Calculated properties

We ran MS-PBEl on a (0001) slab of Pt3Sn [P6_3/mmc] (thickness t = 9.2 Å) and found that its work function is 5.11 eV.

We ran HSEsol on a (010) slab of HfSc5Zn6 (t_film ≈ 14 Å, surface ∥ parent {110}_cubic, outermost Sc → Lu) and found that its work function is 3.70 eV.